Ca3ZnSn2 intermetallic (Pnma) was studied in DFT-r2SCAN, where its magnetisation equals 0.017 T and its spin polarisation at Fermi level equals 52 %.
the rubidium chromium chloride RbCr2Cl6 (P-31m) was studied in r2SCAN+U+rVV10, where its energy above hull equals 52 meV/atom and its density equals 2.68 g/cm³.
Within DFT-r2SCAN, the scandium oxide Sc6O (P-31m) is found to have an energy of formation of -0.90 eV/atom.
La4In3Sn (I4/mmm) was studied in DFT-r2SCAN, where its volume equals 30.9 Å³/atom.